Simulation summary

SOGGA11 run on YCoF5 (yttrium cobalt fluoride) (C2/c) (remark: doubtful) finished: calculated widest band gap in the vicinity of the Fermi level = 0.706 eV